DFT results

compound  functional  energy relative to the P-42m structure [meV/atom]
defect stannite zinc thiogallate  GGA-PBEsol  -0.03